MnNbTi in I4mm, no. 107 by r2SCAN → average interband ε₂ between 800 and 2500 nm 34
AuGePd6Sr2 in C2/m, no. 12 by r2SCAN → electric field gradient Vzz at Sr 1.28 ×10²¹ V/m², η of the EFG at Sr 0.05, magnitude of e²qQ/h at the Sr site 9.46 MHz, maximum strontium nuclear quadrupole resonance (NQR) frequency 1.58 MHz, electric field gradient Vzz at Ge -12.6 ×10²¹ V/m², η of the EFG at Ge 0.25
BaGa2O4 in P6_322, no. 182 by r2SCAN → VB1–VB2 splitting 0.00 eV
GdO4Ta in Cmc2_1, no. 36 by r2SCAN → ratio of bulk to shear moduli (K/G) 1.64, speed of longitudinal sound waves 5.06 km s⁻¹, shear wave velocity 2.94 km s⁻¹, mean sound velocity vm 3.26 km s⁻¹, T_Debye 410 K, minimum lattice contribution to the thermal conductivity 1.1 W/m·K
Cs2IrO6Rb3 in C2/m, no. 12 by r2SCAN → electric field gradient Vzz at Cs 20.3 ×10²¹ V/m², η of the EFG at Cs 0.06, magnitude of e²qQ/h at the Cs site 1.69 MHz, maximum cesium nuclear quadrupole resonance (NQR) frequency 0.361 MHz
Ag3Hf2Pd in P4mm, no. 99 by r2SCAN → largest local spin moment inside an integration sphere 0.18 Bohr magnetons
Cs2PbSb2Sr in Ibam, no. 72 by r²SCAN+rVV10 → Cs 5p orbital occupancy per atom 6.0, barycentre of the filled part of the Cs 5p band referenced to the valence band edge Ev -10.15 eV, Pb 6s orbital occupancy per atom 1.9, barycentre of the filled part of the Pb 6s band referenced to the valence band edge Ev -8.15 eV, Pb 6p orbital occupancy per atom 2.2, Sb 5s orbital occupancy per atom 1.8
S4Sc5Si in I4/m, no. 87 by r2SCAN → 16 component of the elastic stiffness tensor in Voigt notation 21.3 GPa
TiNbSi in Pnma by r2SCAN → mean Bader atomic volume of titanium 11.4 Å^3, mean Bader atomic volume of niobium 16.9 Å^3, mean Bader atomic volume of silicon 20.6 Å^3
La14ZnIn in P4/mmm by r2SCAN → log-log slope of magnetic moment versus volume 3.59, bulk modulus under hydrostatic loading 26.7 GPa
SrLa2Fe2O7 in I4mm by r²SCAN+U → electron effective mass m* 18.00 m_e
GaNSr2 in Pnma, no. 62 by r²SCAN+rVV10 → real dielectric function ε1(633 nm) 3.4, imaginary permittivity ε″ at 633 nm 3.2
AsSb in C2/m, no. 12 by r²SCAN+rVV10 → As 4p orbital occupancy per atom 3.3, centroid of the occupied As 4p PDOS (EF = 0) -3.57 eV
CaF6Sn in P312, no. 149 by r2SCAN → in-plane electron effective mass m*ab 0.76 m_e, me* along c 0.71 m_e
MnO4U in Imma, no. 74 by r²SCAN+U shifted to the HSE06 gap → zero-frequency electronic refractive index 2.34, electronic dielectric constant 5.46, n(589 nm) 2.71, optical anisotropy Δn in the long-wavelength limit 0.146, optical anisotropy Δn (589 nm) 0.313, direct absorption onset at α = 1 μm⁻¹ 2.15 eV
B4Cr3Mn3 in Amm2, no. 38 by r2SCAN → first-neighbor distance r(B–B) 1.78 Å, shortest Mn–B bond length 2.18 Å, shortest Cr–B bond length 2.20 Å
Cl5Rb4Tl in I4/m, no. 87 by r²SCAN+SOC → spin splitting ΔEVB 0.00 meV, linear-in-k valence-band spin-splitting parameter 0.00 eV Å, conduction-band spin splitting Δc 0.00 meV, spin-splitting coefficient α for conduction electrons 0.00 eV Å
Co2La8Ru in C2/m, no. 12 by r2SCAN → unscreened plasma frequency 2.02 eV, rms Fermi velocity ⟨v_F²⟩^(1/2) 2.46 ×10⁵ m/s, resistivity–mean free path product (ρλ) 31.7 ×10⁻¹⁶ Ω m², plasma frequency along the direction where it is lowest 1.73 eV, Drude plasma energy (maximum over directions) 2.21 eV, ρλ along the most favorable axis 27.6 ×10⁻¹⁶ Ω m²
YCo2Al3 in Cmcm by r2SCAN → yttrium 4d density of states at the Fermi energy per eV per yttrium atom 0.65, cobalt 3d density of states at the Fermi energy per eV per cobalt atom 0.95, aluminum 3p density of states at the Fermi energy per eV per aluminum atom 0.25
AlCaPt2Ti in I-4m2, no. 119 by r2SCAN → electric field gradient Vzz at Ca 2.69 ×10²¹ V/m², η of the EFG at Ca 0.00, magnitude of e²qQ/h at the Ca site 2.66 MHz, maximum calcium nuclear quadrupole resonance (NQR) frequency 0.569 MHz, electric field gradient Vzz at Ti 1.57 ×10²¹ V/m², η of the EFG at Ti 0.00
O7P2Pd2 in C2/m, no. 12 by r2SCAN → electric field gradient Vzz at P 6.03 ×10²¹ V/m², η of the EFG at P 0.60
Sr3CuGa3 in C2/m by r2SCAN → avg. Bader charge (Sr) 1.29 e, avg. Bader charge (Cu) -0.75 e, avg. Bader charge (Ga) -1.04 e
Ag2Mg2Zn15 in R-3m, no. 166 by r2SCAN → silver 4d density of states at the Fermi energy per eV per silver atom 0.034, zinc 3d density of states at the Fermi energy per eV per zinc atom 0.007
As3Mg4 in I-43d, no. 220 by r2SCAN → interband ε2 at 3 eV 11, interband ε2 at 5 eV 13